Formula; Space group; System; Theory; Metastable transition level above valence band (-1/-2) [eV]; Metastable transition level below conduction band (-1/-2) [eV]; Metastable transition level above valence band (-2/-3) [eV]; Metastable transition level below conduction band (-2/-3) [eV]
HfO₂; Pca2₁; F(O)-V(O) associate; DFT-HSE06; 5.36; 0.73; 5.29; 0.80